Relaxed structures from a DFT study of an O vacancy near the interface of amorphous Al2O3 on bixbyite In2O3(001)

They can include metastable forms and reference structures, such as a clean host or a free molecule. Learned potentials proposed many of the starting structures, and made any amorphous part.

A periodic cell (Al44In48O137, charge +2), relaxed in r2SCAN:
229
Lattice="10.1571 0 0 0 10.1571 0 0 0 26.5713" pbc="T T T"
O 6.502 4.104 0.072
O 1.967 4.568 0.348
O 3.868 9.481 0.339
In 2.643 7.805 0.969
In 7.869 2.731 1.097
In 0.066 4.991 1.131
In 0.193 9.864 1.084
In 5.279 0.592 1.247
In 5.311 5.47 1.24
In 7.596 7.782 1.178
In 2.701 2.801 1.272
O 9.292 1.278 2.076
O 6.294 9.124 2.137
O 4.206 4.052 2.231
O 1.18 6.479 2.151
O 3.982 6.817 2.326
O 1.703 9.199 2.41
O 8.72 4.152 2.481
O 6.767 6.351 2.518
O 9.066 8.693 2.482
O 3.661 1.349 2.551
O 6.5 1.773 2.599
O 1.357 3.657 2.703
In 7.807 0.153 3.329
In 2.652 5.267 3.323
In 9.966 2.684 3.692
In 0.468 7.786 3.671
In 5.507 7.773 3.674
In 4.92 2.694 3.767
In 2.664 0.165 4
In 7.775 5.235 4.063
O 1.345 1.709 4.833
O 6.444 3.683 4.836
O 9.098 6.813 4.8
O 3.996 8.731 4.762
O 8.74 1.278 4.868
O 3.656 4.152 4.908
O 1.725 6.367 4.888
O 6.785 9.2 4.853
O 6.31 6.446 5.236
O 1.254 9.117 5.216
O 4.103 1.344 5.277
O 9.202 4.039 5.261
In 0.156 0.499 6.222
In 2.688 2.711 6.22
In 7.78 2.7 6.235
In 5.221 4.902 6.243
In 0.16 5.584 6.22
In 2.673 7.779 6.222
In 7.754 7.782 6.203
In 5.23 9.972 6.207
O 6.342 1.362 7.188
O 1.272 4.048 7.212
O 4.104 6.44 7.21
O 9.19 9.115 7.172
O 3.654 9.203 7.549
O 1.73 1.279 7.583
O 9.121 1.722 7.642
O 6.8 4.126 7.566
O 8.734 6.358 7.553
O 6.418 8.749 7.623
O 4.027 3.659 7.679
O 1.347 6.809 7.657
In 7.762 0.157 8.387
In 2.692 5.237 8.428
In 4.882 7.789 8.743
In 9.949 7.774 8.745
In 0.515 2.692 8.751
In 5.583 2.704 8.769
In 2.698 0.167 9.098
In 7.785 5.237 9.088
O 6.429 6.818 9.842
O 6.812 1.268 9.943
O 4.043 1.731 9.948
O 9.14 3.659 9.851
O 1.337 8.75 9.873
O 8.716 9.195 9.934
O 1.741 4.118 9.998
O 3.658 6.358 9.983
O 6.386 4.049 10.322
O 9.208 6.428 10.343
O 4.103 9.145 10.32
O 1.277 1.357 10.363
In 5.238 0.518 11.303
In 2.703 2.679 11.337
In 7.819 2.687 11.251
In 0.177 4.873 11.279
In 5.27 5.604 11.272
In 2.689 7.798 11.258
In 7.736 7.769 11.279
In 0.121 9.974 11.254
O 4.155 4.044 12.202
O 1.276 6.403 12.335
O 6.291 9.116 12.252
O 9.223 1.337 12.352
O 8.828 4.071 12.597
O 6.782 6.344 12.628
O 9.109 8.753 12.642
O 1.68 9.155 12.636
O 6.476 1.782 12.653
O 4.029 6.942 12.727
O 1.442 3.632 12.814
O 3.66 1.306 12.865
In 7.716 0.1 13.429
In 2.787 5.288 13.404
In 4.97 2.766 13.811
In 0.421 7.718 13.771
In 10.066 2.641 13.863
In 5.497 7.808 13.934
In 7.912 5.241 14.065
In 2.607 10.14 14.183
O 8.954 6.89 14.766
O 6.692 3.655 14.943
O 4.108 4.494 14.866
O 6.944 8.978 14.907
O 8.757 1.144 15.144
O 1.259 1.359 15.148
O 2.192 6.289 15.246
O 5.787 1.33 15.289
O 9.316 3.977 15.306
O 4.117 9.241 15.254
O 6.301 6.386 15.392
O 1.176 8.851 15.465
Al 7.323 2.109 15.678
Al 7.875 7.842 15.809
Al 0.007 0.109 16.104
Al 5.908 4.796 16.129
Al 4.781 0.332 16.318
Al 3.115 5.012 16.307
O 1.671 3.898 16.43
Al 0.016 4.661 16.64
Al 1.682 7.324 16.64
O 9.099 8.979 16.735
Al 1.879 2.112 16.758
O 3.59 1.586 16.934
O 0.116 6.373 17.034
O 4.583 4.187 17.191
O 7.343 4.831 17.279
O 7.276 2.128 17.42
O 0.618 1.043 17.544
O 7.482 7.497 17.527
O 2.932 6.282 17.64
O 5.67 9.869 17.77
Al 9.594 7.747 17.998
O 1.177 8.297 18.103
O 9.658 3.978 18.26
Al 3.974 2.987 18.382
Al 7.887 3.487 18.466
O 2.114 2.765 18.64
Al 7.374 6.052 18.587
Al 6.475 8.504 18.598
Al 6.64 1.03 18.708
Al 1.051 1.195 19.288
O 5.058 1.88 19.405
Al 0.886 3.867 19.384
Al 3.147 6.049 19.415
O 8.861 6.898 19.503
O 6.024 6.996 19.456
O 7.414 9.715 19.515
O 3.905 4.365 19.613
Al 1.798 8.93 19.596
O 2.599 0.362 19.678
O 7.049 4.62 19.658
O 7.677 2.121 19.765
O 0.175 9.717 20.006
O 1.551 5.348 20.109
O 2.838 7.684 20.19
O 0.265 2.458 20.302
Al 4.012 0.99 20.775
Al 5.936 5.595 20.761
Al 8.694 9.7 20.779
Al 6.47 2.648 20.968
O 4.26 6.102 21.229
Al 8.608 6.751 21.306
Al 3.786 4.13 21.405
O 3.19 2.397 21.614
O 5.671 1.216 21.715
Al 9.28 2.411 21.678
O 5.52 3.991 21.699
O 8.062 8.385 21.809
O 3.756 9.597 21.786
O 7.222 5.913 21.915
Al 1.585 5.992 21.852
Al 3.849 7.753 21.927
O 9.102 0.685 22.078
O 7.776 3.137 22.069
O 9.989 6.013 22.107
O 2.469 4.579 22.518
O 0.147 3.378 22.73
O 2.299 7.363 22.749
Al 1.861 2.829 22.887
O 1.476 0.989 22.955
Al 2.96 0.055 23.209
Al 6.914 4.27 23.171
O 5.156 7.754 23.296
Al 6.917 8.247 23.299
Al 10.149 0.132 23.452
Al 5.757 1.165 23.488
Al 9.882 4.918 23.57
O 0.074 8.602 23.941
O 6.914 9.998 23.974
O 4.136 0.945 24.144
O 6.135 2.764 24.118
O 6.068 5.433 24.172
O 8.351 4.666 24.279
O 0.902 5.836 24.538
O 7.912 7.378 24.451
Al 1.73 7.748 24.529
O 2.488 9.378 24.631
O 1.758 3.156 24.665
O 9.488 1.093 24.818
Al 4.792 6.429 24.837
O 4.103 4.609 25.313
Al 2.345 4.903 25.262
Al 7.403 5.814 25.348
Al 7.91 0.365 25.386
O 3.105 6.832 25.385
Al 9.399 7.812 25.411
Al 0.498 2.279 25.605
Al 5.264 3.288 25.578
Al 3.227 0.495 25.763
O 5.966 6.789 26.272
O 0.866 8.078 26.288
O 8.596 9.182 26.33
O 4.216 2.037 26.445
O 1.595 1.176 26.546
O 6.911 1.238 26.474
O 9.614 3.28 26.552
O 8.765 6.377 26.564

A periodic cell (Al44In48O137, charge +2), relaxed in r2SCAN:
229
Lattice="10.1571 0 0 0 10.1571 0 0 0 26.5713" pbc="T T T"
O 8.815 6.384 0.02
O 6.536 4.12 0.073
O 3.898 9.517 0.349
O 1.997 4.543 0.352
In 2.695 7.821 0.979
In 7.902 2.751 1.116
In 0.099 4.998 1.128
In 0.229 9.883 1.087
In 5.314 0.614 1.248
In 7.623 7.792 1.179
In 2.724 2.795 1.282
In 5.362 5.467 1.282
O 9.323 1.287 2.087
O 6.319 9.133 2.139
O 4.233 4.053 2.242
O 1.22 6.479 2.151
O 4.018 6.819 2.348
O 1.732 9.204 2.416
O 8.75 4.163 2.491
O 6.809 6.365 2.542
O 9.092 8.701 2.489
O 3.684 1.349 2.558
O 6.526 1.78 2.618
O 1.382 3.657 2.715
In 7.829 0.151 3.328
In 2.676 5.267 3.325
In 9.986 2.686 3.696
In 0.484 7.779 3.663
In 5.529 7.779 3.678
In 4.934 2.686 3.776
In 2.68 0.16 4.003
In 7.792 5.231 4.075
O 1.355 1.696 4.833
O 6.453 3.682 4.841
O 9.113 6.809 4.806
O 4.006 8.723 4.768
O 8.752 1.272 4.871
O 3.664 4.142 4.914
O 1.733 6.355 4.89
O 6.8 9.197 4.858
O 6.315 6.439 5.247
O 1.261 9.105 5.215
O 4.109 1.335 5.284
O 9.207 4.027 5.27
In 0.156 0.48 6.213
In 2.689 2.698 6.216
In 7.78 2.685 6.231
In 5.223 4.892 6.243
In 0.164 5.575 6.218
In 2.672 7.766 6.219
In 7.758 7.769 6.202
In 5.231 9.956 6.206
O 6.341 1.345 7.179
O 1.266 4.03 7.207
O 4.095 6.42 7.21
O 9.192 9.097 7.177
O 3.649 9.184 7.545
O 1.722 1.263 7.575
O 9.114 1.699 7.636
O 6.789 4.102 7.568
O 8.724 6.336 7.554
O 6.413 8.726 7.626
O 4.019 3.643 7.681
O 1.341 6.794 7.66
In 7.76 0.134 8.378
In 2.68 5.215 8.424
In 0.498 2.672 8.735
In 9.931 7.746 8.747
In 4.872 7.76 8.733
In 5.567 2.675 8.759
In 2.672 0.135 9.083
In 7.764 5.213 9.084
O 9.113 3.626 9.841
O 6.405 6.787 9.849
O 6.795 1.236 9.923
O 4.022 1.691 9.931
O 1.315 8.725 9.87
O 8.69 9.163 9.94
O 1.714 4.09 9.989
O 3.642 6.323 9.982
O 1.242 1.323 10.347
O 6.361 4.019 10.325
O 9.175 6.399 10.341
O 4.08 9.101 10.304
In 7.794 2.653 11.242
In 2.667 7.765 11.246
In 5.226 0.454 11.26
In 2.662 2.637 11.306
In 0.134 4.833 11.264
In 5.248 5.574 11.276
In 7.705 7.733 11.285
In 0.093 9.941 11.253
O 4.117 4 12.185
O 9.192 1.303 12.348
O 1.236 6.368 12.292
O 6.248 9.063 12.273
O 6.444 1.7 12.601
O 8.782 4.054 12.594
O 6.747 6.318 12.649
O 9.075 8.711 12.647
O 1.644 9.106 12.63
O 3.993 6.899 12.725
O 3.596 1.239 12.816
O 1.403 3.594 12.798
In 7.681 0.053 13.425
In 2.739 5.251 13.353
In 4.914 2.656 13.717
In 0.387 7.654 13.748
In 10.011 2.632 13.854
In 5.447 7.78 13.976
In 7.846 5.224 14.087
In 2.551 10.112 14.174
O 6.593 3.577 14.786
O 8.91 6.868 14.81
O 4.005 4.411 14.856
O 6.942 8.928 14.94
O 8.711 1.127 15.127
O 1.212 1.349 15.127
O 5.73 1.275 15.238
O 2.031 6.25 15.179
O 4.064 9.208 15.244
O 9.235 3.99 15.285
O 6.039 6.311 15.411
O 1.087 8.837 15.437
Al 7.255 2.081 15.635
Al 5.633 4.649 15.905
Al 7.977 7.924 15.873
Al 10.13 0.13 16.106
Al 4.732 0.307 16.312
Al 2.975 4.989 16.26
O 1.561 3.882 16.436
Al 10.082 4.691 16.625
Al 1.59 7.351 16.59
Al 1.842 2.095 16.745
O 9.083 9.024 16.825
O 3.539 1.557 16.894
O 7.075 4.681 17.061
O 0.046 6.398 17.107
O 4.425 4.18 17.186
O 7.215 2.098 17.367
O 0.604 1.034 17.533
O 2.837 6.301 17.527
O 7.531 7.423 17.567
O 5.667 9.869 17.739
Al 9.608 7.8 18.117
O 1.22 8.333 18.076
O 9.514 3.954 18.179
Al 6.707 5.968 18.163
Al 3.891 3.008 18.429
Al 7.751 3.535 18.386
O 2.069 2.733 18.64
Al 6.508 8.546 18.597
Al 6.58 1.064 18.695
Al 2.828 5.961 19.247
Al 1.065 1.133 19.288
Al 0.719 3.768 19.314
O 5.793 7.062 19.28
O 4.966 1.878 19.397
O 6.979 4.822 19.465
O 7.381 9.779 19.525
O 3.818 4.49 19.622
Al 1.767 8.874 19.645
O 2.646 0.283 19.683
O 7.527 2.255 19.704
O 9.061 7.614 19.827
O 1.326 5.25 19.951
O 0.253 9.792 20.005
O 0.174 2.378 20.242
O 2.429 7.392 20.324
Al 5.983 5.664 20.741
Al 8.744 9.476 20.701
Al 3.993 0.975 20.784
Al 6.44 2.592 21.031
Al 3.807 4.219 21.407
O 4.439 6.229 21.426
Al 8.642 6.859 21.41
O 3.203 2.444 21.597
O 5.548 4.013 21.604
O 5.627 1.186 21.74
Al 9.279 2.333 21.68
Al 1.638 6.209 21.67
O 7.336 5.823 21.85
O 3.756 9.529 21.814
O 7.916 8.413 21.937
O 9.112 0.588 22.021
O 7.768 3.047 22.1
O 10.074 6.142 22.125
Al 3.985 7.742 22.225
O 2.409 4.687 22.372
O 0.144 3.402 22.645
Al 1.856 2.891 22.812
O 1.481 1.015 22.93
O 2.377 7.382 22.873
Al 2.943 0.063 23.218
Al 6.996 4.307 23.15
Al 10.152 0.133 23.421
Al 5.755 1.198 23.517
Al 9.994 4.97 23.521
Al 6.935 8.347 23.45
O 5.203 7.822 23.558
O 0.098 8.62 23.96
O 4.128 0.969 24.138
O 6.14 2.804 24.107
O 6.921 10.074 24.051
O 8.444 4.711 24.236
O 6.135 5.452 24.18
O 7.946 7.407 24.516
O 1.751 3.234 24.597
O 0.927 5.888 24.608
Al 1.763 7.761 24.58
O 2.497 9.409 24.662
O 9.519 1.131 24.789
Al 4.85 6.432 24.913
O 4.127 4.643 25.279
Al 2.366 4.945 25.283
Al 7.965 0.423 25.418
Al 7.475 5.811 25.354
Al 9.445 7.835 25.438
O 3.148 6.86 25.487
Al 0.529 2.325 25.572
Al 5.288 3.326 25.572
Al 3.252 0.523 25.765
O 6.024 6.779 26.322
O 0.893 8.118 26.326
O 8.635 9.22 26.347
O 4.253 2.067 26.442
O 1.628 1.228 26.528
O 6.951 1.276 26.503
O 9.636 3.291 26.552

A periodic cell (Al44In48O137, charge +2), relaxed in r2SCAN:
229
Lattice="10.1571 0 0 0 10.1571 0 0 0 26.5713" pbc="T T T"
O 8.803 6.385 0.013
O 6.522 4.109 0.081
O 3.895 9.511 0.347
O 1.982 4.542 0.354
In 2.691 7.819 0.988
In 7.89 2.739 1.111
In 0.092 4.997 1.142
In 0.224 9.876 1.089
In 7.621 7.794 1.186
In 5.306 0.608 1.254
In 2.723 2.799 1.286
In 5.361 5.47 1.286
O 9.319 1.286 2.082
O 6.318 9.135 2.146
O 4.23 4.055 2.242
O 1.217 6.483 2.155
O 4.019 6.822 2.354
O 1.733 9.209 2.419
O 8.743 4.159 2.493
O 6.809 6.367 2.542
O 9.094 8.703 2.489
O 3.686 1.355 2.56
O 6.524 1.782 2.612
O 1.381 3.664 2.718
In 7.832 0.158 3.334
In 2.677 5.273 3.333
In 9.987 2.691 3.7
In 0.492 7.79 3.672
In 5.533 7.785 3.687
In 4.941 2.697 3.779
In 2.684 0.171 4.009
In 7.801 5.241 4.079
O 1.363 1.712 4.838
O 6.463 3.691 4.843
O 9.121 6.821 4.807
O 4.015 8.739 4.771
O 8.758 1.284 4.873
O 3.675 4.156 4.917
O 1.744 6.372 4.894
O 6.806 9.209 4.861
O 6.329 6.453 5.249
O 1.271 9.121 5.221
O 4.119 1.35 5.285
O 9.221 4.042 5.272
In 0.171 0.501 6.224
In 2.702 2.716 6.224
In 7.795 2.704 6.239
In 5.237 4.91 6.249
In 0.177 5.59 6.225
In 2.688 7.785 6.227
In 7.771 7.787 6.209
In 5.244 9.976 6.213
O 6.355 1.367 7.187
O 1.285 4.051 7.215
O 4.115 6.444 7.214
O 9.204 9.119 7.175
O 1.74 1.285 7.584
O 9.133 1.723 7.645
O 6.811 4.127 7.569
O 8.745 6.36 7.556
O 6.429 8.752 7.627
O 3.665 9.209 7.553
O 4.038 3.664 7.683
O 1.359 6.813 7.662
In 7.773 0.16 8.387
In 2.702 5.24 8.43
In 4.89 7.793 8.745
In 9.955 7.774 8.747
In 0.523 2.697 8.751
In 5.589 2.704 8.767
In 2.702 0.17 9.098
In 7.791 5.239 9.089
O 9.144 3.662 9.847
O 6.433 6.816 9.841
O 6.815 1.268 9.938
O 4.046 1.735 9.947
O 1.34 8.754 9.868
O 8.718 9.193 9.932
O 1.746 4.122 10
O 3.663 6.359 9.983
O 6.386 4.049 10.321
O 9.212 6.431 10.347
O 4.103 9.145 10.32
O 1.279 1.361 10.361
In 7.82 2.686 11.243
In 0.119 9.976 11.246
In 5.238 0.519 11.297
In 2.703 2.681 11.337
In 0.179 4.874 11.278
In 5.269 5.601 11.271
In 2.688 7.796 11.253
In 7.735 7.767 11.278
O 4.153 4.046 12.211
O 6.286 9.114 12.242
O 9.22 1.336 12.341
O 1.278 6.401 12.334
O 6.473 1.784 12.642
O 8.826 4.069 12.587
O 6.776 6.34 12.626
O 9.102 8.759 12.636
O 1.674 9.155 12.621
O 4.022 6.938 12.724
O 1.445 3.633 12.818
O 3.655 1.307 12.859
In 7.707 0.1 13.42
In 2.787 5.289 13.413
In 4.965 2.763 13.803
In 0.41 7.718 13.754
In 10.06 2.636 13.851
In 5.486 7.805 13.925
In 7.906 5.228 14.059
In 2.6 10.137 14.168
O 8.948 6.88 14.741
O 6.682 3.646 14.937
O 4.122 4.511 14.882
O 6.932 8.974 14.894
O 8.743 1.147 15.129
O 1.246 1.35 15.132
O 4.111 9.22 15.223
O 5.774 1.313 15.258
O 9.32 3.978 15.287
O 2.186 6.27 15.261
O 6.301 6.389 15.393
O 1.172 8.839 15.443
Al 7.303 2.094 15.667
Al 7.864 7.825 15.779
Al 10.151 0.096 16.076
Al 5.876 4.79 16.113
Al 4.775 0.308 16.289
Al 3.102 5.01 16.324
O 1.667 3.88 16.465
Al 0.003 4.64 16.639
Al 1.653 7.323 16.634
O 9.084 8.973 16.687
Al 1.869 2.078 16.751
O 3.58 1.557 16.9
O 0.097 6.353 17.025
O 4.558 4.173 17.2
O 7.314 4.811 17.267
O 7.224 2.101 17.407
O 0.6 1.01 17.521
O 7.532 7.479 17.514
O 2.912 6.302 17.661
O 5.66 9.836 17.736
Al 9.547 7.734 17.966
O 1.133 8.311 18.073
O 9.611 3.91 18.223
Al 3.945 2.962 18.375
Al 7.838 3.458 18.447
O 2.106 2.668 18.646
Al 7.384 6.026 18.577
Al 6.486 8.484 18.562
Al 6.586 1.01 18.703
Al 1.02 1.108 19.27
Al 0.827 3.745 19.347
O 4.986 1.824 19.385
Al 3.018 5.978 19.418
O 6.053 6.984 19.405
O 8.856 6.876 19.5
O 7.357 9.704 19.523
O 3.893 4.358 19.616
O 7.013 4.594 19.648
Al 1.629 8.839 19.65
O 2.538 0.226 19.723
O 7.609 2.108 19.754
O 0.068 9.696 19.984
O 1.494 5.16 20.06
O 0.206 2.358 20.272
O 2.256 7.42 20.384
Al 5.908 5.624 20.727
Al 3.985 0.935 20.762
Al 8.623 9.715 20.796
Al 6.441 2.685 20.966
O 4.266 6.298 21.106
Al 8.612 6.756 21.302
Al 3.739 4.052 21.373
O 3.154 2.352 21.597
O 5.643 1.238 21.71
Al 9.263 2.408 21.678
O 5.469 4.039 21.69
Al 1.636 6.158 21.702
O 8.032 8.383 21.825
O 3.766 9.532 21.805
O 7.22 5.899 21.892
O 9.075 0.685 22.099
O 7.757 3.148 22.053
O 10.045 6.112 22.098
Al 3.94 7.739 22.153
O 2.463 4.632 22.439
O 0.143 3.42 22.667
Al 1.837 2.867 22.858
O 2.398 7.327 22.902
O 1.466 1.003 22.957
Al 2.95 0.07 23.213
Al 6.952 4.313 23.164
O 5.218 7.746 23.427
Al 6.962 8.271 23.352
Al 10.147 0.143 23.463
Al 5.767 1.191 23.484
Al 9.956 4.982 23.53
O 0.1 8.622 23.961
O 6.927 10.023 23.986
O 4.142 0.967 24.126
O 6.158 2.785 24.111
O 8.414 4.706 24.241
O 6.11 5.434 24.215
O 7.952 7.387 24.478
O 1.737 3.2 24.631
O 0.915 5.875 24.6
Al 1.77 7.758 24.589
O 2.513 9.401 24.652
O 9.498 1.118 24.825
Al 4.827 6.415 24.916
O 4.108 4.625 25.286
Al 2.349 4.919 25.279
Al 7.93 0.384 25.4
Al 7.461 5.812 25.361
Al 9.438 7.824 25.43
O 3.145 6.859 25.499
Al 0.51 2.309 25.606
Al 5.285 3.315 25.569
Al 3.254 0.52 25.766
O 6.013 6.785 26.316
O 0.889 8.113 26.32
O 8.615 9.196 26.337
O 4.24 2.059 26.438
O 1.619 1.21 26.54
O 6.931 1.252 26.486
O 9.62 3.297 26.561

A periodic cell (Al44In48O137, charge +2), relaxed in r2SCAN:
229
Lattice="10.1571 0 0 0 10.1571 0 0 0 26.5713" pbc="T T T"
O 9.626 3.232 0.018
O 8.829 6.357 0.028
O 6.505 4.035 0.117
O 1.988 4.506 0.331
O 3.885 9.463 0.334
In 2.684 7.774 0.964
In 7.887 2.689 1.132
In 0.099 4.947 1.144
In 0.23 9.846 1.082
In 7.635 7.763 1.187
In 5.29 0.562 1.258
In 2.713 2.763 1.272
In 5.37 5.433 1.29
O 9.321 1.246 2.091
O 1.216 6.449 2.142
O 6.317 9.095 2.135
O 4.218 4.021 2.231
O 4.019 6.789 2.335
O 1.735 9.175 2.408
O 3.671 1.323 2.549
O 8.737 4.127 2.495
O 6.811 6.34 2.537
O 9.095 8.674 2.484
O 6.511 1.737 2.621
O 1.373 3.635 2.701
In 7.831 0.125 3.333
In 2.673 5.245 3.322
In 9.98 2.668 3.698
In 0.493 7.761 3.661
In 5.524 7.759 3.677
In 4.931 2.67 3.771
In 2.672 0.146 4.001
In 7.798 5.218 4.076
O 1.356 1.692 4.829
O 6.452 3.674 4.83
O 9.115 6.802 4.797
O 4.006 8.717 4.757
O 6.796 9.186 4.85
O 8.749 1.264 4.87
O 3.667 4.135 4.904
O 1.739 6.35 4.882
O 6.321 6.434 5.238
O 1.259 9.101 5.21
O 4.104 1.33 5.274
O 9.215 4.023 5.268
In 0.161 0.484 6.217
In 2.691 2.7 6.214
In 7.784 2.689 6.23
In 5.225 4.895 6.237
In 0.167 5.577 6.217
In 2.677 7.769 6.216
In 7.761 7.771 6.198
In 5.234 9.96 6.199
O 6.34 1.356 7.169
O 1.276 4.039 7.202
O 4.105 6.433 7.199
O 9.19 9.106 7.162
O 8.734 6.349 7.542
O 3.65 9.2 7.536
O 1.726 1.276 7.571
O 9.121 1.71 7.636
O 6.8 4.118 7.555
O 6.418 8.742 7.611
O 4.026 3.655 7.668
O 1.347 6.802 7.65
In 7.757 0.151 8.372
In 2.691 5.231 8.417
In 0.507 2.691 8.738
In 4.875 7.79 8.73
In 9.942 7.768 8.735
In 5.576 2.699 8.752
In 2.688 0.167 9.083
In 7.77 5.24 9.075
O 9.128 3.665 9.827
O 6.419 6.82 9.823
O 1.323 8.757 9.847
O 6.802 1.268 9.914
O 4.026 1.739 9.93
O 8.704 9.192 9.918
O 1.729 4.12 9.985
O 3.647 6.359 9.966
O 1.261 1.359 10.346
O 6.364 4.052 10.307
O 9.191 6.431 10.329
O 4.088 9.146 10.301
In 7.808 2.69 11.22
In 2.668 7.801 11.231
In 0.099 9.976 11.235
In 5.222 0.524 11.274
In 2.679 2.684 11.322
In 0.16 4.878 11.26
In 5.252 5.611 11.253
In 7.722 7.774 11.267
O 4.124 4.064 12.2
O 6.273 9.127 12.219
O 9.204 1.346 12.322
O 1.257 6.412 12.294
O 6.453 1.795 12.602
O 8.81 4.078 12.572
O 6.753 6.353 12.598
O 9.089 8.764 12.631
O 1.652 9.157 12.6
O 3.996 6.952 12.706
O 3.628 1.327 12.834
O 1.422 3.643 12.808
In 7.689 0.121 13.406
In 2.754 5.309 13.39
In 10.032 2.65 13.84
In 4.951 2.786 13.756
In 0.406 7.709 13.751
In 5.456 7.842 13.899
In 7.875 5.246 14.031
In 2.554 0.006 14.139
O 8.925 6.883 14.714
O 6.632 3.697 14.881
O 4.105 4.586 14.878
O 6.907 9.002 14.871
O 8.714 1.164 15.11
O 1.206 1.367 15.115
O 5.774 1.379 15.204
O 2.046 6.251 15.212
O 4.101 9.282 15.156
O 9.235 3.946 15.3
O 6.271 6.433 15.358
O 1.159 8.852 15.432
Al 7.306 2.171 15.64
Al 7.84 7.84 15.736
Al 5.769 4.827 16.033
Al 10.124 0.094 16.051
Al 4.734 0.4 16.2
Al 3.035 5.039 16.305
O 1.611 3.891 16.469
Al 10.094 4.634 16.64
Al 1.601 7.314 16.631
O 9.062 8.97 16.647
Al 1.822 2.09 16.745
O 3.538 1.607 16.844
O 0.029 6.343 17.022
O 4.495 4.192 17.184
O 7.181 4.851 17.235
O 7.179 2.172 17.38
O 0.58 0.981 17.504
O 2.978 6.395 17.549
O 7.491 7.543 17.486
O 5.615 9.98 17.638
Al 9.458 7.715 17.961
O 1.058 8.268 18.074
O 9.52 3.885 18.196
Al 3.879 3.007 18.365
Al 7.742 3.55 18.431
Al 6.342 8.581 18.381
Al 7.08 6.111 18.478
O 2.071 2.649 18.649
Al 6.527 1.079 18.658
O 5.48 7.076 18.803
Al 0.988 1.028 19.248
Al 3.748 6.308 19.225
Al 0.74 3.712 19.33
O 4.9 1.831 19.397
O 8.639 6.934 19.502
O 7.256 9.714 19.478
O 3.859 4.479 19.586
O 6.893 4.762 19.623
Al 1.648 8.725 19.631
O 2.509 0.146 19.687
O 7.483 2.206 19.73
O 0.053 9.568 20.006
O 1.251 5.091 20.116
O 0.124 2.258 20.209
O 2.523 7.338 20.242
Al 3.922 0.863 20.721
Al 8.564 9.609 20.752
Al 6.023 5.388 21.027
Al 6.373 2.529 21.052
O 4.64 6.443 21.09
Al 3.657 3.948 21.253
Al 8.63 6.7 21.297
O 3.077 2.278 21.527
Al 1.662 6.079 21.528
Al 9.252 2.343 21.65
O 5.59 1.11 21.738
O 5.377 3.879 21.694
O 7.937 8.305 21.811
O 3.731 9.499 21.802
O 7.394 5.704 22.013
O 9.031 0.608 22.051
O 7.716 3.007 22.103
O 10.092 6.183 22.113
Al 3.993 7.721 22.148
O 2.506 4.606 22.386
O 0.122 3.421 22.589
Al 1.808 2.856 22.822
O 2.418 7.262 22.794
O 1.425 0.987 22.958
Al 2.91 0.05 23.192
Al 7.092 4.134 23.342
Al 10.107 0.104 23.429
Al 6.964 8.228 23.385
Al 5.736 1.105 23.515
Al 10.001 4.999 23.488
O 5.234 7.683 23.481
O 0.106 8.596 23.941
O 6.911 9.965 24.015
O 4.093 0.96 24.117
O 6.194 2.679 24.172
O 6.176 5.331 24.236
O 8.522 4.632 24.327
O 7.986 7.338 24.478
Al 1.792 7.684 24.506
O 1.689 3.211 24.588
O 0.937 5.883 24.587
O 2.535 9.327 24.611
O 9.466 1.1 24.787
Al 4.861 6.338 24.897
O 4.122 4.561 25.254
Al 2.366 4.907 25.262
Al 7.929 0.35 25.411
Al 7.509 5.792 25.379
O 3.165 6.791 25.449
Al 9.478 7.794 25.426
Al 0.492 2.284 25.574
Al 5.276 3.251 25.599
Al 3.233 0.461 25.751
O 6.04 6.725 26.303
O 0.915 8.09 26.304
O 8.636 9.161 26.328
O 4.229 2.001 26.439
O 1.608 1.172 26.491
O 6.93 1.193 26.512
